Calculated properties

r2SCAN+rVV10 on r2SCAN geometries run on interstitially incorporated Fe in amorphous InGaZnO4, charge +3, mean over cells (remark: not checked against measurements; a learned potential made the glass) finished: effective migration barrier over 10 Å, measured from the lowest site = 2.58 eV
PBEsol on r2SCAN geometries run on interstitial Ag impurity in carbon-doped silicon oxide (SiCOH) with 2 CH3 per 3 Si, charge 0, mean over cells (remark: not checked against measurements; the glass is a bond-switching model) finished: effective migration barrier over 10 Å, measured from the lowest site = 0.21 eV